First-principles data

[DFT (r2SCAN)] Cl5 Cs2 Nb1 Se1 [#107]: energy of formation = -1.84 eV per atom
[hybrid DFT (HSE06)] C1 Hf1 N4 Zr4 [#107], Ti dopant on a Zr site (site 3 of 4), 1/20 substitution: density of states within about 0.4 eV of the Fermi level = 0.238 states/eV per atom
[DFT (r2SCAN)] P1 Ru1 S1 [#14], (100) surface plane, 10.7 Å thick film: theoretical band gap = 0.49 eV
[hybrid DFT (HSE06)] mullite-type Bi2Al4O9, Cr dopant on an Al site (4-fold site), 1/8 substitution: substitution energy = 3.51 eV
[r²SCAN+rVV10] Cl5 Fr2 O1 W1 [#107], F dopant on an O site, 1/4 substitution: substitution energy = 0.25 eV
[hybrid DFT (HSE06)] Fr2NaAlCl6 [Fm-3m], (110) surface, 7.3 Å film: theoretical band gap = 5.14 eV
[DFT-PBEsol] Co3 Fe4 Mn1 [#47]: volume = 11.0 Å³ per atom
[OFR2] B4 U1 W1 [#65]: density of states within about 0.4 eV of the Fermi level = 0.679 states/eV per atom, spin polarisation near the Fermi level = 21.26 %, largest spin moment on one atom = 1.070 μB
[HSEsol] C1 N5 Nb4 Ta2 [#187], Sb dopant on a N site (site 1 of 3), 1/20 substitution: density of states within about 0.4 eV of the Fermi level = 0.215 states/eV per atom
[DFT (r2SCAN)] Nb11 Ta1 [#71]: lattice constant a = 4.665 Å, lattice constant b = 9.331 Å, lattice constant c = 9.940 Å, density = 9.232 g/cm³, mean distance to the nearest neighbour = 2.848 Å, shortest distance between two atoms = 2.841 Å
[hybrid DFT (HSE06)] Al4 Ca1 [#139], (100) surface plane, 10.7 Å thick film: density of states within about 0.2 eV of the Fermi level = 0.267 states/eV per atom
[HISS] Sc3Zn4Si2 [P-62m], (10-10) surface, 5.6 Å film (remark: doubtful: it includes the strain energy of another functional's geometry): surface energy = 1.70 J/m²
[DFT (r2SCAN)] C1 Cr1 Ga1 Ta1 [#187], neutral interstitial H atom, 32-atom supercell: density of states within about 0.4 eV of the Fermi level = 0.398 states/eV per atom, spin polarisation near the Fermi level = 25.44 %, net spin moment of the cell = 15.53 μB, largest spin moment on one atom = 1.973 μB
[r²SCAN+D3(BJ)-ATM] RhBi2 [P21/c]: theoretical band gap = 0.00 eV [observed: RhBi2 (phase not stated): band gap 0 eV (a metal, no gap)]
[DFT (r2SCAN)] Co3AgCu2 [Pm]: longitudinal speed of sound in a polycrystal = 4.829 km/s, transverse speed of sound in a polycrystal = 2.171 km/s, elastic Debye temperature = 316.6 K
[rev-vdW-DF2] Pd4 Pt1 Se8 [#166]: density of states within about 0.4 eV of the Fermi level = 0.424 states/eV per atom
[DD-r²SCANH] Cs2 Rb1 S2 Se2 Ta1 [#42]: theoretical band gap = 4.36 eV
[r²SCAN+SOC] Al1 La2 Si1 [#11], (100) surface plane, 11.7 Å thick film: work function = 3.52 eV
[mBEEF] LiNbO3-type zinc metagermanate, Sc dopant on a Zn site, 1/8 substitution: theoretical widest gap near the Fermi level = 2.205 eV, theoretical gap between filled and empty levels = 0.000 eV
[PET-OMat-S (machine-learned potential)] Ge1 Pd3 Si2 Y3 [#189]: shear modulus (Hill average) = 47.55 GPa, Young's modulus (Hill average) = 123.6 GPa, elastic constant C11 = 152.2 GPa, elastic constant C12 = 69.92 GPa, elastic constant C13 = 80.45 GPa, elastic constant C33 = 160.8 GPa
[DFT-PBEsol] Mg1 Sn1 Zr6 [#187]: density of states within about 0.4 eV of the Fermi level = 0.895 states/eV per atom
[DFT (LDA)] B1 H3 Na1 [#2], (110) surface plane, 11.2 Å thick film: electron affinity = 1.09 eV
[WC] Be1 K4 P2 [#166], (11-20) surface plane, 11.0 Å thick film: electron affinity = 2.14 eV
[DFT (r2SCAN)] Co6 Ta1 Ti5, film, in (010) orientation,, ≈12-Å-thick layer, film plane {110} in the underlying cubic frame (remark: doubtful): theoretical band gap = 0.00 eV
[DFT (r2SCAN)] Al1 Mg4 Sc5 [#123]: lattice constant a = 3.538 Å, lattice constant c = 17.89 Å, density = 2.588 g/cm³, mean distance to the nearest neighbour = 3.063 Å, shortest distance between two atoms = 2.981 Å
[TPSS] Sn3Ge6Si [Cm]: density of states within about 0.4 eV of the Fermi level = 0.052 states/eV per atom
[DFT (LDA)] K2CdSnS4 [C2], (100) surface, 14.2 Å film (remark: doubtful: it includes the strain energy of another functional's geometry): surface energy = 0.33 J/m²
[DFT-PBEsol] InGaAs2 [Pmc21], neutral As vacancy (site 2 of 2), 32-atom cell, from the pure elements: defect formation energy = 2.40 eV
[r²SCAN+rVV10] Mn1 N4 P1 Zn2 [#42], Al dopant on a Zn site, 1/8 substitution (remark: doubtful): net spin moment of the cell = 0.001 μB, largest spin moment on one atom = 3.651 μB
[mBEEF] Mo1 Si4 Ti3 [#36], Ge dopant on a Si site (site 3 of 3), dopant: Ge, 12.5%: density of states within about 0.4 eV of the Fermi level = 0.560 states/eV per atom
[DFT-PBEsol] Cu1 In1 Pd2 [#139], (100) surface plane, 4.1 Å thick film: surface energy = 1.55 J/m²
[GW (G0W0@r²SCAN)] Al3 Ga5 S4 Se4 [#156], Te dopant on a S site (site 1 of 4), 1/12 substitution: theoretical widest gap near the Fermi level = 1.848 eV, theoretical gap between filled and empty levels = 1.848 eV